First-principles data

1. NaAuC2 in P4/mmm, tetragonal: DFT-PBEsol lowest ω_opt(Γ) (< 0 if imaginary) 60.66 cm-1
2. Sc4GaN5 in Immm, orthorhombic: DFT-HSE06 lowest ω_opt(Γ) (< 0 if imaginary) 65.82 cm-1
3. La3RuZn2 in P4/mmm, tetragonal, under biaxial strain of -2.4% in the (001) plane, other dimensions fixed: DFT-PBEsol lowest ω_opt(Γ) (< 0 if imaginary) 48.24 cm-1
4. Co8N in Fm-3m, cubic, same cell size and shape as Mn8N: DFT-r2SCAN lowest ω_opt(Γ) (< 0 if imaginary) 80.30 cm-1
5. NaLa2TaO6 in P21/c, +2% uniaxial strain along [100]: DFT-r2SCAN lowest ω_opt(Γ) (< 0 if imaginary) 59.08 cm-1, direction-averaged optical dielectric constant 4.198, direction-averaged n(0) 2.049
6. LuCuSi in P63mc, +1% biaxial strain in the (0001) plane: PET-OMat-S (machine-learned potential) lowest ω_opt(Γ) (< 0 if imaginary) 99.70 cm-1
7. LaSe2 in Immm, +1.5% biaxial strain in the (010) plane: DFT-r2SCAN lowest ω_opt(Γ) (< 0 if imaginary) -39.35 cm-1, direction-averaged optical dielectric constant 6.445, direction-averaged n(0) 2.539
8. CdZn5S4Se2 in P3m1, trigonal, strained +6.75% in shear between [0001] and [11-20]: DFT-PBEsol lowest ω_opt(Γ) (< 0 if imaginary) 29.95 cm-1
9. ScGaAl2N4 in P4mm, tetragonal, external pressure of 6 GPa: DFT-r2SCAN lowest ω_opt(Γ) (< 0 if imaginary) 162.8 cm-1, mean κ_lat (T = 300 K) 10.34 W/m·K, lattice thermal conductivity perpendicular to the c axis at 300 K 11.23 W/m·K, c-axis component of the lattice thermal conductivity tensor at 300 K 8.571 W/m·K, average κL at 300 K (isotopically pure) 10.36 W/m·K
10. SrPdCuGe2 in I-4m2, tetragonal: DFT-HSE06 lowest ω_opt(Γ) (< 0 if imaginary) 44.58 cm-1
11. In4Co4BiSb3 in P-43m, cubic, -1% uniaxial deformation along [110]: PET-OMat-S (machine-learned potential) lowest ω_opt(Γ) (< 0 if imaginary) 60.63 cm-1
12. SrLuPt2Ga2 in P-3m1, trigonal: DFT-HSE06 lowest ω_opt(Γ) (< 0 if imaginary) 67.66 cm-1